Calculated properties

crystal & case & theory & remark & result \\
\hline
CH$_2$CN* → CHCN* + H* on Mo(110) & - & harmonic transition-state theory on rev-vdW-DF2 & this method missed its lab check on barriers & log10 of the forward rate coefficient in s⁻¹ at 200 °C 7.3; log10 of the forward rate coefficient in s⁻¹ at 300 °C 8.3; log10 of the forward rate coefficient in s⁻¹ at 400 °C 9.0; log10(k$_{rev}$/s⁻¹) at 300 °C, per site at unit coverages 4.7 \\
the reaction CO* → C* + O* on Ru(0001) precovered with 11.8 O per nm² & 1.02 nm² cell & harmonic transition-state theory on optB88-vdW//rev-vdW-DF2 & the same calculation in rev-vdW-DF2 missed its lab check on clean surfaces' barriers & log10 of the forward rate coefficient in s⁻¹ at 200 °C -30.4; log10 of the forward rate coefficient in s⁻¹ at 300 °C -23.1; log10 of the forward rate coefficient in s⁻¹ at 400 °C -17.9; log10(k$_{rev}$/s⁻¹) at 300 °C, per site at unit coverages -1.5; base-10 logarithm of the reaction probability per incident gas molecule at 300 °C, if not blocked by the layer -25.3 \\
CF$_4$* → CF$_3$* + F* on Ir(111) & - & harmonic transition-state theory on rev-vdW-DF2 & this method missed its lab check on barriers & log10 of the forward rate coefficient in s⁻¹ at 200 °C -8.2; log10 of the forward rate coefficient in s⁻¹ at 300 °C -4.5; log10 of the forward rate coefficient in s⁻¹ at 400 °C -1.8; log10(k$_{rev}$/s⁻¹) at 300 °C, per site at unit coverages -5.5; log10 of the reactive sticking probability at 300 °C -17.9 \\